Calculations on HF/SnO<sub>2</sub>(110) (rutile, 1.6 molecules nm⁻² adsorbed on the clean surface) (1.29 nm^2 surface supercell) with r2SCAN+rVV10 (remark: from a provisional projection; sensitive to the slab's thickness) yield a mean ICOHP of the intact Sn–O back bonds before modification, for surface Sn bonded to 1 F of the added atoms of -5.00 eV and a final-state average ICOHP of the unbroken back bonds to O of surface Sn atoms having 1 added F neighbours of -4.50 eV.
With r2SCAN+rVV10, we obtain for a rearranged, initially bare monoclinic ZrO<sub>2</sub>(001) surface in which 5.6 O atoms per nm² have each been replaced by 2 Cl (1.07 nm^2 surface supercell) (remark: a rebuilt layer, which a real surface needn't reach; from a provisional projection) a mean ICOHP of the intact Zr–O back bonds before modification, for surface Zr bonded to 2 Cl of the added atoms of -4.15 eV and a final-state average ICOHP of the unbroken back bonds to O of surface Zr atoms having 2 added Cl neighbours of -4.41 eV.